Simulation summary

An O atom (bonded to 2 In and 1 Ga; 2.87 Å from the defect) at an O vacancy holding one H (charge -1; as H on metal; the missing O was bonded to 3 In and 1 Zn; nearest metals Zn at 1.6 Å, In at 1.9 Å, In at 2.4 Å, In at 2.4 Å and Ga at 3.5 Å) in InGaZnO4 with an amorphous structure was studied in HSE06 on r2SCAN geometries (remark: such values missed their lab check; a learned potential made the glass; metals trap two of the electrons, and in HSE06 such forms are almost never as stable as charge +1), where its quadrupole coupling C_Q of ¹⁷O equals 5.40 MHz.